Q: What does r2SCAN-D4//ωB97X-D3(BJ) give for the gas-phase dissociative electron attachment e⁻ + CrCp(OH) → Cr(OH) + Cp⁻ (remark: not checked against measurements)?
A: The thermochemical threshold energy at 0 K is 1.42 eV.

Task: estimate the B2GP-PLYP-D3(BJ)//ωB97X-D3(BJ) result for the gas-phase dissociative ionization e⁻ + Si(NMe2)2(OEt) → Si(NMe2)(OEt) + NMe2⁺ (rearranged) + 2 e⁻ (remark: not checked against measurements).
Answer: thermochemical threshold energy at 0 K 7.62 eV